Formula, Symmetry, Functional, ΔEf [eV atom⁻¹]
xenotime-type lutetium arsenate, -, DFT-r2SCAN, -2.6
monoclinic Mg4O5Zn, "C2/m, no. 12", DFT-PBEsol, -2.5
K2NaAlH6, Fm-3m, PBEsol+D3(BJ), -0.3
In2Ga3P2Sb3, Imm2, PET-MAD-S 1.6 (machine-learned potential), -0.3